First-principles data

Br-terminated Si(100)-(2×1) (one Br per dimer atom), C atom (in CH3; bonded to 3 H, and to Si of the surface) of reacted GaMe3 (split into C2H6BrGa (with Br from the slab, with no bond to the surface) and CH3 (on Si)), surface coverage 0.85 nm⁻² | r2SCAN on r2SCAN+rVV10 geometries (remark: other products may be lower) | Bader effective charge of carbon in the ground state -0.86 e | C Bader charge (core-hole state, incl. hole charge) -1.44 e | adsorbate's uptake of Bader electrons in response to core ionisation (overstates the charge transfer) 0.33
hydroxylated m-HfO₂(-111) slab with 2.3 singly coordinated and 2.3 bridge-bonded OH groups per nm² of surface, C atom (in C4H10Ga; bonded to 3 H and C; 1.4 Å above the adsorbate-free surface's top heavy atom) of the adsorbed product of the step O-H* + GaEt3 → O-GaEt2* + C2H6, surface coverage 0.76 nm⁻² | r2SCAN on r2SCAN+rVV10 geometries (remark: the product may have lower forms) | Bader effective charge of carbon in the ground state 0.06 e | C Bader charge (core-hole state, incl. hole charge) -1.05 e | adsorbate's uptake of Bader electrons in response to core ionisation (overstates the charge transfer) 0.12
bare 4H-SiC(11-20), C atom (bonded to 3 H and O) of intact adsorbed MeOH, surface coverage 0.93 nm⁻² | r2SCAN on r2SCAN+rVV10 geometries (remark: at best metastable, as a reacted form is lower; less sure, as electrons probably drifted into a level that the hole pulls down) | C Bader charge (core-hole state, incl. hole charge) -0.61 e | adsorbate's uptake of Bader electrons in response to core ionisation (overstates the charge transfer) 0.23
amorphous SiO₂ with 4.1 F atoms/nm², C atom (bonded to 3 H and C) of intact adsorbed BuNH2, surface coverage 0.69 nm⁻² | r2SCAN on r2SCAN+rVV10 geometries (remark: one small patch, and a learned potential made the glass; the surface is metastable, as it has a lower form) | Bader effective charge of carbon in the ground state 0.06 e | C Bader charge (core-hole state, incl. hole charge) -1.10 e | adsorbate's uptake of Bader electrons in response to core ionisation (overstates the charge transfer) 0.05
adsorbate-free Co (0001) facet, C atom (in CO; bonded to O, and to 3 Co of the surface) of reacted COS (split into CO (on Co) and S (on Co)), surface coverage 1.19 nm⁻² | r2SCAN on r2SCAN+rVV10 geometries (remark: other products may be lower) | Bader effective charge of carbon in the ground state 0.59 e | C Bader charge (core-hole state, incl. hole charge) -0.07 e | site-resolved C spin moment in the electronic ground state -0.05 μB | spin moment on the carbon atom in the core-hole final state -0.14 μB | adsorbate's uptake of Bader electrons in response to core ionisation (overstates the charge transfer) 1.11
bare Cu(111), C atom (bonded to 3 H and C; one of 4 alike) of intact adsorbed Hf(NEtMe)4, coverage 0.67 per nm² | r2SCAN on r2SCAN+rVV10 geometries | Bader effective charge of carbon in the ground state 0.01 e | initial-state ΔBE(C 1s) range across like atoms (max − min) 0.15 eV
adsorbate-free Pt (111) facet, C atom (bonded to 3 H and C; C-C 1.49 Å) of intact adsorbed acetylacetone (enol), surface coverage 0.94 nm⁻² | r2SCAN on r2SCAN+rVV10 geometries | Bader effective charge of carbon in the ground state -0.01 e | C Bader charge (core-hole state, incl. hole charge) -1.15 e | adsorbate's uptake of Bader electrons in response to core ionisation (overstates the charge transfer) 0.56
bare Ge(100) p(2×2) surface with tilted dimers, C atom (bonded to H, 2 C and Mg; C-C 1.37 to 1.45 Å, C-Mg 2.52 Å; one of 2 alike) of intact adsorbed MgCp2, surface coverage 0.78 nm⁻² | r2SCAN on r2SCAN+rVV10 geometries (remark: partly dissociated, with a bond stretched by over 18%) | Bader effective charge of carbon in the ground state -0.16 e
clean (0001) surface of hexagonal La₂O₃, C atom (in C5H7O2; bonded to H and 2 C) of reacted acetylacetone (enol) (split into C5H7O2 (on La) and H (on O)), surface coverage 0.83 nm⁻² | r2SCAN on r2SCAN+rVV10 geometries (remark: other products may be lower; a little less sure, as it converged slowly) | C Bader charge (core-hole state, incl. hole charge) -1.24 e | adsorbate's uptake of Bader electrons in response to core ionisation (overstates the charge transfer) 0.15
bare monoclinic ZrO2(-111), C atom (bonded to 2 H, C and Zn, and to Zr of the surface) of intact adsorbed ZnEt2, coverage 0.75 per nm² | r2SCAN on r2SCAN+rVV10 geometries | Bader effective charge of carbon in the ground state -0.37 e | C Bader charge (core-hole state, incl. hole charge) -1.18 e | adsorbate's uptake of Bader electrons in response to core ionisation (overstates the charge transfer) 0.19
adsorbate-free W (110) facet, C atom (in C6H14N; bonded to 3 H and C; one of 4 alike) of the adsorbed product of the step SiH3(NiPr2) → SiH3* + NiPr2*, surface coverage 0.88 nm⁻² | r2SCAN on r2SCAN+rVV10 geometries (remark: the product may have lower forms) | Bader effective charge of carbon in the ground state -0.05 e | C Bader charge (core-hole state, incl. hole charge) -1.13 e | adsorbate's uptake of Bader electrons in response to core ionisation (overstates the charge transfer) 0.46 | initial-state ΔBE(C 1s) range across like atoms (max − min) 0.07 eV